Computed values

Calculations on the reaction In-O + H2 → In-H + H-O of one molecule with one In-O bond in non-crystalline InGaZnO4 (for one 2.19 Å bond chosen as representative, with 6 O around the In under attack and 4 In around the leaving O, at 108°, 112° and 139° to the bond) with PBE0-D3(BJ) on r2SCAN+rVV10 geometries (remark: a learned potential made the glass; reducing the cations instead may be far more favourable) yield a calculated gap of the cell at Γ (at the transition state) of 3.19 eV and a calculated gap of the cell at Γ (in the product) of 3.49 eV.
Calculations on the reaction Ti-O + HCl → Ti-Cl + H-O of one molecule with one Ti-O bond in amorphous SrTiO3 (at one 1.79 Å bond picked for a low transition state, with the attacked Ti bonded to 5 O, and the leaving O to 2 Ti and 1 Sr at angles of 106° and 157° to the bond) with PBE0-D3(BJ) on r2SCAN+rVV10 geometries (remark: a learned potential made the glass) yield a calculated gap of the cell at Γ (before the molecule comes) of 5.65 eV.
With r2SCAN+rVV10, we obtain for the reaction Ga-O + H2 → Ga-H + H-O of one molecule with one Ga-O bond in non-crystalline Ga2O3 (for cleavage of one 1.78 Å bond chosen for its low transition- and final-state energies, with attack on Ga bound to 4 O and the leaving O bridging 2 Ga at 140°) (remark: a learned potential made the glass) a calculated gap of the cell at Γ (before the molecule comes) of 2.40 eV and a calculated gap of the cell at Γ (with the molecule beside it, before it reacts) of 2.53 eV.
Calculations on the reaction Zn-O + HF → Zn-F + H-O of one molecule with one Zn-O bond in non-crystalline Zn2SiO4 (at one 2.03 Å Zn–O bond chosen for a low-energy product, with the attacked Zn bonded to 4 O and the leaving O bonded to 1 Si and 2 Zn at 91° and 139° to the bond) with PBE0-D3(BJ) on r2SCAN+rVV10 geometries (remark: a learned potential made the glass) yield a calculated gap of the cell at Γ (before the molecule comes) of 4.85 eV.
With PBE0-D3(BJ) on r2SCAN+rVV10 geometries, we obtain for the reaction La-O + H2O → La-OH + H-O of one molecule with one La-O bond in amorphous La2O3 (at one 2.34 Å bond picked as typical, with the attacked La bonded to 7 O, and the leaving O to 4 La at angles of 96°, 102° and 102° to the bond) (remark: a learned potential made the glass) a calculated gap of the cell at Γ (before the molecule comes) of 5.65 eV and a calculated gap of the cell at Γ (with the molecule beside it, before it reacts) of 5.70 eV.
With r2SCAN+rVV10, we obtain for the reaction Al-O + H2S → Al-SH + H-O of one molecule with one Al-O bond in amorphous LaAlO3 (at one 1.72 Å bond picked as typical, with the attacked Al bonded to 4 O, and the leaving O to 1 Al and 2 La at angles of 127° and 127° to the bond) (remark: a learned potential made the glass; the molecule falls apart with no barrier; the attacked bond doesn't fully break) a calculated gap of the cell at Γ (in the product) of 4.12 eV.
Calculations on the reaction Si-N + HCl → Si-Cl + H-N of one molecule with one Si-N bond in amorphous hydrogenated silicon-rich nitride (SiN:H) with 13 atomic percent hydrogen (simulation cell Si52N56H16) (for cleavage of one 1.78 Å bond selected for a low saddle-point energy, between the attacked Si (bonded to 3 N, 1 Si) and the leaving N (bonded to 3 Si, at 103° and 113° to the bond)) with PBE0-D3(BJ) on r2SCAN+rVV10 geometries (remark: the glass is a bond-switching model; the attacked bond doesn't fully break) yield a calculated gap of the cell at Γ (at the transition state) of 3.95 eV and a calculated gap of the cell at Γ (in the product) of 3.94 eV.
Calculations on the reaction P-O + HBr → P-Br + H-O of one molecule with one P-O bond in borophosphosilicate glass (BPSG) with 3 B and 2 P atoms per 14 Si atoms (Si28B6P4O75 cell) (single site chosen for low TS energy, bond length: 1.56 Å, attacked P coordination: 4 O, leaving O coordination: 1 B + 1 P, bond angle at that O: 110°) with PBE0-D3(BJ) on r2SCAN+rVV10 geometries (remark: the glass is a bond-switching model) yield a calculated gap of the cell at Γ (before the molecule comes) of 7.63 eV and a calculated gap of the cell at Γ (in the product) of 6.89 eV.
Calculations on the reaction B-N + HBr → B-Br + H-N of one molecule with one B-N bond in amorphous sp²-bonded BN (at one 1.44 Å bond picked for a low transition state, with the attacked B bonded to 3 N, and the leaving N to 3 B at angles of 106° and 112° to the bond) with PBE0-D3(BJ) on r2SCAN+rVV10 geometries (remark: the glass is a bond-switching model; the molecule falls apart with no barrier; the attacked bond doesn't fully break) yield a calculated gap of the cell at Γ (in the product) of 4.02 eV.
With PBE0-D3(BJ) on r2SCAN+rVV10 geometries, we obtain for the reaction Zr-O + NH3 → Zr-NH2 + H-O of one molecule with one Zr-O bond in non-crystalline Zr2Al2O7 (for one 2.02 Å bond chosen as representative, with 7 O around the Zr under attack and 1 Al plus 2 Zr around the leaving O, at 106° and 121° to the bond) (remark: a learned potential made the glass) a calculated gap of the cell at Γ (before the molecule comes) of 6.10 eV and a calculated gap of the cell at Γ (with the molecule beside it, before it reacts) of 5.92 eV.
With PBE0-D3(BJ) on r2SCAN+rVV10 geometries, we obtain for the reaction Si-O + H2S → Si-SH + H-O of one molecule with one Si-O bond in OSG (SiCOH) with one methyl group per Si atom (modeled as Si22C22O33H66) (scissile bond of 1.64 Å chosen to give a low-energy transition structure, attacked Si center bearing 3 O and 1 C, departing O 2-fold coordinated by Si with a bond angle of 127°) (remark: the glass is a bond-switching model) a calculated gap of the cell at Γ (before the molecule comes) of 7.60 eV, a calculated gap of the cell at Γ (with the molecule beside it, before it reacts) of 7.08 eV, a calculated gap of the cell at Γ (at the transition state) of 6.59 eV and a calculated gap of the cell at Γ (in the product) of 7.22 eV.
With PBE0-D3(BJ) on r2SCAN+rVV10 geometries, we obtain for the reaction Ge-S + HCl → Ge-Cl + H-S of one molecule with one Ge-S bond in amorphous GeS2 (at one 2.21 Å bond picked as typical, with the attacked Ge bonded to 4 S, and the leaving S to 2 Ge at an angle of 98° to the bond) (remark: a learned potential made the glass; leaves out any barrier to the bond's final parting) a calculated gap of the cell at Γ (at the transition state) of 2.79 eV.